We ran HSE03 on the (100) surface of GdMn2Si2 (space group I4/mmm) (5.8 Å film) (remark: doubtful) and found that its work function is 4.00 eV.